First-principles data

[BEEF-vdW] AlWO4 (space group C2/m, No. 12), scandium substitutional on tungsten (Sc_W), 1/6 substitution: total magnetic moment per cell = 1 μ_B, maximum spin magnetic moment on a single atom = 0.406 μ_B
[HISS] SnCo2Ge (space group P21/c, No. 14), (0 0 1)-oriented surface, slab thickness = 5.4 Å (remark: doubtful: it includes the strain energy of another functional's geometry): γ_surf = 0.15 J m-2
[rVV10] Zr3SiS8 (space group P-3m1, No. 164): bulk modulus K = 40 GPa
[BEEF-vdW] RhIr2Fe (space group I-4m2, No. 119), (1 0 0)-oriented surface, slab thickness = 7.5 Å: density of electronic states g(E) within roughly 0.2 eV on either side of the Fermi level = 1.209 states/eV per atom, near-EF spin polarization = 0.03 %, maximum spin magnetic moment on a single atom = 3.046 μ_B
[rev-vdW-DF2] Ni8Hf (space group I4/mmm, No. 139): magnetic moment = 0.18 μB/atom
[LDA] Ga5InP4As2 (space group Cm, No. 8), neutral gallium vacancy (V_Ga) (site 3 of 5), supercell size: 36 atoms (remark: doubtful): total magnetic moment per cell = 0.284 μ_B, maximum spin magnetic moment on a single atom = 0.048 μ_B
[r²SCAN+rVV10] Na2AuSn3 (space group P63/mmc), W substituting for Na (6-fold site), 1 in 8 (remark: doubtful: the moment doesn't fit the electron count, so bands are partly filled on this k-mesh): total magnetic moment per cell = 2.843 μ_B, maximum spin magnetic moment on a single atom = 1.930 μ_B
[HSE06] Sc2GeSb2Te7 (space group P-3m1), neutral Ge-on-Sb antisite, 36-atom cell, from the pure elements (remark: doubtful: it includes the strain energy of another functional's geometry): E_f = 0.47 eV
[r2SCAN] vanadium(III) oxyfluoride (space group P41212, No. 92), (0 0 1)-oriented surface, slab thickness = 4.6 Å: γ_surf = 1.70 J m-2
[HSE06] Bi6LaCa (space group P4/mmm, No. 123): density of electronic states g(E) within roughly 0.4 eV on either side of the Fermi level = 0.487 states/eV per atom
[MGGAC] LaCsTe2 (space group P63/mmc, No. 194), neutral tellurium vacancy (V_Te), supercell size: 32 atoms (remark: doubtful: the moment doesn't fit the electron count, so bands are partly filled on this k-mesh): total magnetic moment per cell = 1.49 μ_B, maximum spin magnetic moment on a single atom = 0.107 μ_B
[r2SCAN] SnFe5 (space group C2/m, No. 12), (1 1 0)-oriented surface, slab thickness = 14.2 Å: density of electronic states g(E) within roughly 0.2 eV on either side of the Fermi level = 0.517 states/eV per atom, near-EF spin polarization = -36.14 %, maximum spin magnetic moment on a single atom = 3.014 μ_B